Calculated properties

When the band of the bend of CH bonded to two C and Ir (mixed with the skeletal bend at CH bonded to two C and Ir; the 2nd highest in wavenumber of 5 such; one mode per cell) at the reacting site after the step O-H* + Ir(MeCp)(chd) → O-Ir(chd)* + MeCpH (chd = 1,3-cyclohexadiene) on (101)-oriented alpha-cristobalite SiO₂ with 4.9 Q3 Si-OH surface sites per nm² (1.6 nm² cell) is calculated with rev-vdW-DF2 (remark: not checked against measurements; the product may have lower forms), the infrared intensity (per cell, field normal to the surface) is 4.0 km/mol.